Simulation summary

We ran r2SCAN on the (010) surface plane of KAsO$_{3}$ (P2$_{1}$2$_{1}$2$_{1}$, orthorhombic) (O-terminated, with O beneath, from the bulk band edges) and found that its electron affinity (EA) is 4.04 eV.

When the (10$\bar{1}$0) surface plane of TiCr$_{2}$AlC$_{2}$ (P6$_{3}$/mmc, hexagonal) (terminated by 0.5 Al (out of TiAl), with Cr (out of CrC), C (out of CrC), TiAl$_{0.5}$ (out of TiAl) and CrC beneath) is calculated with r2SCAN, the local magnetic moment of the topmost Cr atoms is 1.93 μ_B.